We ran r2SCAN meta-GGA on NiCrBaAs$_2$ (I$\bar{4}$m2) (at 4 GPa) (remark: doubtful) and found that its DOS near E$_F$ (about ±0.2 eV) is 0.304 states/eV per atom, its spin polarization near the Fermi level is 94.82 % and its largest atomic spin magnetic moment is 2.751 μB.

When CuNiO2 (C2/m) (+1% biaxial strain in the (001) plane) is calculated with HSE06 hybrid DFT (remark: doubtful), the calculated energy band gap is 2.43 eV. In experiments on CuNiO2 (phase not stated), the band gap is 2.4 eV (sol-gel film, grain size 115 nm).